r²SCAN+rVV10 run on monoclinic AuCa2P (Cm, no. 8) finished: volume = 26.5 Å3/atom
DFT-LDA run on orthorhombic MoTiW2S8 (Pmm2, no. 25) finished: near-Fermi-level density of states (DOS, window half-width ≈ 0.4 eV) = 0.295 states/eV per atom
GGA-PBEsol run on CaIn2TeS3 (C2) (remark: doubtful: the cell and its end members may not have kept one structure) finished: mixing enthalpy with respect to I422 CaIn2Te4 and I422 CaIn2S4 = 29.29 meV per atom
r²SCAN+SOC run on C11b MoGe2, strontium incorporated on the molybdenum sublattice, 1 in 9 finished: near-Fermi-level density of states (DOS, window half-width ≈ 0.4 eV) = 0.268 states/eV per atom
rVV10 run on rhombohedral AlInSe3 (R3m, no. 160), nanosheet, 1 layer finished: formation enthalpy = -0.57 eV per atom
r²SCAN run on trigonal Cd2KRbAs2(11-20) surface (P-3m1, no. 164), 11.3 Å film finished: conduction band minimum below the vacuum level = 3.18 eV
GGA-PBEsol run on tetragonal Fe4ZrCaSi4 (P4/mmm, no. 123) finished: near-Fermi-level density of states (DOS, window half-width ≈ 0.4 eV) = 0.971 states/eV per atom
PBEsol+SOC run on LaSb, (110) film, about 15 Å thick (remark: doubtful) finished: near-Fermi-level density of states (DOS, window half-width ≈ 0.2 eV) = 0.472 states/eV per atom